Simulation summary

Si$_{0.5}$Ge$_{0.5}$(100)-(2×1):H surface with one H bonded to each dimer atom, recoil ejection of SiH from the surface, kick along the outward normal to the group SiH as a whole, which has 2 Si-Ge and 1 Si-Si bonds to the surface and whose Si lies 1.50 Å below the highest atom, 1.22 nm² cell at 0 K by r2SCAN molecular dynamics (remark: not checked against measurements; a weaker kick sends it skimming sideways, and might free it in the end) → E$_{th}$ for recoil ejection 8.79 eV, recoil threshold energy normalised by the frozen-atom removal energy 1.30
AlN(10$\bar{1}$0) terminated by one F per surface Al atom and one H per surface N atom, recoil ejection of AlF from the surface, center-of-mass impulse on AlF along the outward normal, with its Al atom 1.56 Å below the highest atom and 3 Al-N bonds to the substrate, cell area 0.93 nm², T = 0 K by r2SCAN molecular dynamics (remark: not checked against measurements; the threshold for a recoil of one of its atoms alone could be quite different) → E$_{th}$ for recoil ejection 14.4 eV, recoil threshold energy normalised by the frozen-atom removal energy 1.55